- PbGeSi10 (P1): GGA-PBE V/N 22.0 Å³/atom
- GaAl₅N₆ (Cm, monoclinic): PET-MAD-S 1.6+D3(BJ) (machine-learned potential) V/N 10.5 Å³/atom